Calculated properties

r2SCAN+rVV10 shifted to the HSE06 gap gives CuGaTe4Cl4 (P2_1/c) an α at 589 nm (direct transitions only) of 9.7 per μm. r2SCAN+rVV10 with HSE06 band edges gives a film of Au(110) on Bi12SiO20(110) (remark: this method failed a lab check: a barrier's change between two metals on one substrate) a Schottky barrier Φn of 0.84 eV. r2SCAN+rVV10 shifted to the HSE06 gap gives Fe2SeS (P4mm) a n(E ⊥ c) at 589 nm of 3.90 and a refractive index along the c axis at 589 nm of 2.54. r2SCAN + SOC predicts that Ti2FeNi (P4/mmm) has a magnetocrystalline anisotropy constant of -0.18 MJ/m³ and a magnetic anisotropy energy (MAE) of -0.061 meV per magnetic atom.